With r2SCAN+rVV10 on rescaled r2SCAN geometries, we obtain for interstitial P in TaSi2 [P6222] (under 1 bar each of PH3 and H2, if no compound forms) (remark: not checked against measurements) a common logarithm of the equilibrium P-to-host atom ratio in solid solution at 100 °C of -52.5, a common logarithm of the equilibrium P-to-host atom ratio in solid solution at 400 °C of -29.1 and a common logarithm of the equilibrium P-to-host atom ratio in solid solution at 800 °C of -18.0.

With r2SCAN on rescaled RPBE geometries, we obtain for P at a vacancy trap site in hexagonal Co [P63/mmc] (FM, with equilibrium vacancies, at 1 bar P2, compound formation neglected) (remark: not checked against measurements; this functional tends to overestimate metals' moments; beyond the dilute limit, so only a formal value) a common logarithm of the equilibrium P-to-host atom ratio in solid solution at 100 °C of 15.5, a common logarithm of the equilibrium P-to-host atom ratio in solid solution at 400 °C of 6.8 and a common logarithm of the equilibrium P-to-host atom ratio in solid solution at 800 °C of 2.9.